DFT results

compound, space group, system, theory, result
HfNBr, "Pmmn, No. 59", "(001) surface, outermost layer Br, subsurface Hf", r²SCAN+rVV10, displacement of surface bromine atoms away from the middle of the slab 0.01 Å
Zr₄NbC₄, "I4/m, No. 87", "(001) surface, outermost layer Zr₄NbC₄, subsurface Zr₄NbC₄", r²SCAN, displacement of surface carbon atoms away from the middle of the slab 0.01 Å; displacement of surface zirconium atoms away from the middle of the slab -0.09 Å; displacement of surface niobium atoms away from the middle of the slab -0.08 Å